DFT results

TiV2TaO8 (space group Pm) by SCAN -> density of states within about 0.4 eV of the Fermi energy 0.241 states/eV per atom, DOS spin polarization near EF 99.90 %, largest atomic spin magnetic moment 1.489 Bohr magnetons
Ta3Nb2C5 (space group C2/m), W substituting for Ta (site 1 of 2), 16.7% W by r2SCAN+rVV10 -> density of states within about 0.4 eV of the Fermi energy 0.328 states/eV per atom
TiMoN2 (space group P-6m2, hexagonal), neutral V(Ti), 36-atom supercell by r2SCAN+rVV10 -> density of states within about 0.4 eV of the Fermi energy 0.267 states/eV per atom
YTiGe (space group P4/nmm), neutral H interstitial, 24-atom cell by optB88-vdW -> density of states within about 0.4 eV of the Fermi energy 0.985 states/eV per atom